Simulation summary

Formula & Symmetry & Theory & Remark & Result \\
\hline
Cr$_2$C & P$\bar{3}$m1, no. 164 & r²SCAN & The state that began with all its spins parallel has lost its moments, and lies 56 meV per spin above this order in r2SCAN, which is far less than parallel spins do in the model. So its spins don't follow the model, and none of these values can be relied on & paramagnetic Curie temperature θ$_p$ -1170 K \\
Fe$_2$ZnAc$_3$O$_9$ & P$\bar{3}$m1, no. 164 & r²SCAN & - & paramagnetic Curie temperature θ$_p$ 226 K \\
Co$_3$Cr & I4/mmm, no. 139 & r²SCAN & - & paramagnetic Curie temperature θ$_p$ -71 K; spin-wave exchange stiffness D 2550 meV Å²; micromagnetic exchange stiffness 29 pJ/m \\
AuCu$_2$Hf$_3$ & P4mm, no. 99 & r²SCAN & - & paramagnetic Curie temperature θ$_p$ 62 K \\
MoV$_4$Sb$_4$ & I4/m, no. 87 & r²SCAN & - & paramagnetic Curie temperature θ$_p$ 7.9 K \\
YbEuH$_2$I$_2$ & P4mm, no. 99 & r²SCAN+U & - & paramagnetic Curie temperature θ$_p$ -0.43 K \\
Fe$_2$Ta$_2$Y & I4/mmm, no. 139 & r²SCAN & The state that began with all its spins parallel has lost its moments, and lies 21 meV per spin above this order in r2SCAN, which is far less than parallel spins do in the model. So its spins don't follow the model, and none of these values can be relied on & paramagnetic Curie temperature θ$_p$ -597 K \\
Ir$_2$VTa & P4/mmm, no. 123 & r²SCAN & - & paramagnetic Curie temperature θ$_p$ -346 K \\